Computed values

InGaZnO4 (No. 10), (Li_Zn–Al_Zn) defect complex, Ga and Zn ordered in rows, charge +1, spin 1/2, about C1 symmetry, nucleus: Zn with 4 O at 1.96 to 2.04 Å, 2.04 Å from the atom with the most spin | hybrid DFT (HSE06) (remark: the isotropic part lacks core polarization) | isotropic part of the zinc-67 hyperfine coupling -13.4 MHz | b(⁶⁷Zn) (hyperfine convention A∥ = a + 2b) -0.70 MHz
sapphire (Al2O3), (Zn_Al–Si_Al) defect complex, charge -1, spin 1/2, about C1 symmetry, nucleus: Zn with 6 O at 1.92 to 2.20 Å, part of the defect, 3.48 Å from the atom with the most spin | r2SCAN on HSE06 geometries (remark: this charge is never the stable one; the isotropic part lacks core polarization) | isotropic part of the zinc-67 hyperfine coupling 9.49 MHz | b(⁶⁷Zn) (hyperfine convention A∥ = a + 2b) 0.27 MHz
ZnO, (Li_Zn–Cu_Zn) defect complex, charge 0, spin 1, about Cs symmetry, nucleus: Zn with 4 O at 1.95 to 2.04 Å, 3.23 Å from the atom with the most spin, mean of 2 alike | PBEsol on HSE06 geometries (remark: the isotropic part lacks core polarization) | isotropic part of the zinc-67 hyperfine coupling -3.07 MHz | b(⁶⁷Zn) (hyperfine convention A∥ = a + 2b) -0.73 MHz
wurtzite AlN (P63mc), Zn on Al's site next to Zn on Al's site, charge -1, spin 1/2, about Cs symmetry, nucleus: Zn with 4 N at 1.97 to 2.10 Å, part of the defect, 2.1 Å from the atom with the most spin | PBEsol on HSE06 geometries (remark: the isotropic part lacks core polarization) | isotropic part of the zinc-67 hyperfine coupling -19.1 MHz | b(⁶⁷Zn) (hyperfine convention A∥ = a + 2b) 6.57 MHz
beta-Ga2O3 (C2/m), Li on Ga's site next to Zn on Ga's site, charge 0, spin 1/2, on the Ga site with 4 O at a mean 1.84 Å and the Ga site with 4 O at a mean 1.84 Å, about C1 symmetry, nucleus: Zn with 4 O at 1.87 to 2.13 Å, part of the defect, 3.2 Å from the atom with the most spin | hybrid DFT (HSE06) (remark: the isotropic part lacks core polarization) | isotropic part of the zinc-67 hyperfine coupling -8.31 MHz | b(⁶⁷Zn) (hyperfine convention A∥ = a + 2b) -0.49 MHz
cubic Y2O3 (No. 206), Zn_Y, charge +1, spin 1, on the Y site with 6 O at a mean 2.28 Å, about C2 symmetry, nucleus: Zn with 4 O at 2.00 to 2.17 Å, part of the defect, 2.8 Å from the atom with the most spin | DD-PBE0 on HSE06 geometries (remark: a lower, rearranged state exists; the isotropic part lacks core polarization) | isotropic part of the zinc-67 hyperfine coupling -12.2 MHz | b(⁶⁷Zn) (hyperfine convention A∥ = a + 2b) -0.31 MHz
bixbyite In2O3, (Zn_In–Zn_In) defect complex, charge -1, spin 1/2, on the In site with 6 O at a mean 2.18 Å and the In site with 6 O at a mean 2.19 Å, about C1 symmetry, nucleus: Zn with 5 O at 2.05 to 2.16 Å, part of the defect, 2.58 Å from the atom with the most spin | hybrid DFT (HSE06) (remark: this charge is never the stable one; the isotropic part lacks core polarization) | isotropic part of the zinc-67 hyperfine coupling -14.4 MHz | b(⁶⁷Zn) (hyperfine convention A∥ = a + 2b) 1.25 MHz
diamond cubic Si (Fd-3m), Zn on Si's site next to interstitial Ni, charge -1, spin 1/2, about Cs symmetry, nucleus: Zn with 4 Si at 2.31 to 2.52 Å and 1 Ni at 2.38 Å, part of the defect, 2.38 Å from the atom with the most spin | PBEsol on HSE06 geometries (remark: the isotropic part lacks core polarization) | isotropic part of the zinc-67 hyperfine coupling -0.65 MHz | b(⁶⁷Zn) (hyperfine convention A∥ = a + 2b) 5.88 MHz